Simulation summary

β-tritin tetranitride (P63/m, no. 176) was studied in PBEsol, where its transverse acoustic velocity vT in polycrystalline form equals 2.306 km/s and its Debye temperature from elastic constants equals 303.7 K.